| formula | space group | theory | result |
|---|---|---|---|
| Sc₄RuAl₃ | P4/mmm | r²SCAN | average on-site force constant of Sc 133 N/m; average on-site force constant of Ru 144 N/m; average on-site force constant of Al 104 N/m |
| YMoN₃ | P2₁/m | r²SCAN | average on-site force constant of Y 190 N/m; average on-site force constant of Mo 603 N/m; average on-site force constant of N 259 N/m |
| Cu₂ZnSnSe₂S₂ | Fmm2 | r²SCAN | average on-site force constant of Cu 62 N/m; average on-site force constant of Zn 94 N/m; average on-site force constant of Sn 186 N/m; average on-site force constant of Se 135 N/m; average on-site force constant of S 140 N/m |
| Sr₁₀FeRu₄O₂₀ | I4/m | r2SCAN+U | average on-site force constant of Sr 105 N/m; average on-site force constant of Fe 241 N/m; average on-site force constant of Ru 509 N/m; average on-site force constant of O 155 N/m |
| double perovskite NaLa₂OsO₆ | - | r²SCAN | average on-site force constant of Na 92 N/m; average on-site force constant of La 169 N/m; average on-site force constant of Os 627 N/m; average on-site force constant of O 175 N/m |
| Ir₃S₈ | R3̄ | r²SCAN | average on-site force constant of Ir 323 N/m; average on-site force constant of S 207 N/m |
| MgSe₂O₇ | P1̄ | r²SCAN | average on-site force constant of Mg 152 N/m; average on-site force constant of Se 953 N/m; average on-site force constant of O 289 N/m |
| LiBO₂ (lithium metaborate) | I4̄2d | r²SCAN | average on-site force constant of Li 87 N/m; average on-site force constant of B 495 N/m; average on-site force constant of O 387 N/m |
| kermesite (antimony oxysulfide) | - | r2SCAN+rVV10 | average on-site force constant of Sb 176 N/m; average on-site force constant of O 193 N/m; average on-site force constant of S 106 N/m |
| Ba₂V₂O₇ (barium pyrovanadate) | P1̄ | r²SCAN | average on-site force constant of Ba 91 N/m; average on-site force constant of V 812 N/m; average on-site force constant of O 236 N/m |
| CsBiZnTe₃ | Cmcm | r2SCAN+rVV10 | average on-site force constant of Cs 24 N/m; average on-site force constant of Bi 77 N/m; average on-site force constant of Zn 68 N/m; average on-site force constant of Te 73 N/m |
| BaNiCo₃O₈ | R3̄m | r2SCAN+U | average on-site force constant of Ba 77 N/m; average on-site force constant of Ni 293 N/m; average on-site force constant of Co 521 N/m; average on-site force constant of O 235 N/m |
| Zn2GeO4 | P4122 | r²SCAN | average on-site force constant of Zn 166 N/m; average on-site force constant of Ge 425 N/m; average on-site force constant of O 237 N/m |
| GdCu₄Ag | F4̄3m | r²SCAN | average on-site force constant of Gd 129 N/m; average on-site force constant of Cu 98 N/m; average on-site force constant of Ag 64 N/m |
| CuSeO₄ (copper selenate) | C2/c | r²SCAN | average on-site force constant of Cu 225 N/m; average on-site force constant of Se 881 N/m; average on-site force constant of O 268 N/m |
| LiHo₃Ge₂O₈F₂ | C2/c | r²SCAN | average on-site force constant of Li 43 N/m; average on-site force constant of Ho 249 N/m; average on-site force constant of Ge 592 N/m; average on-site force constant of O 244 N/m; average on-site force constant of F 96 N/m |